Calculations on CaI$_{4}$Tl$_{2}$(100) (space group #12) (6.5 Å thick) with DFT-HSE06 (remark: doubtful: it includes the strain energy of another functional's geometry) yield a surface energy σ of 0.0 J m-2.
Calculations on Ga$_{2}$Ir$_{2}$LaSr(11$\bar{2}$0) (space group #164) (4.3 Å thick) with SevenNet-0 (machine-learned potential) yield a surface energy σ of 0.9 J m-2.
With LDA (VWN), we obtain for AuSbSn$_{2}$(11$\bar{2}$0) (space group #166) (8.4 Å thick) (remark: doubtful: it includes the strain energy of another functional's geometry) a surface energy σ of 0.7 J m-2.
With TM, we obtain for Bi$_{2}$Ge$_{2}$Se$_{5}$(010) (space group #8) (5.7 Å thick) (remark: doubtful: it includes the strain energy of another functional's geometry) a surface energy σ of 0.2 J m-2.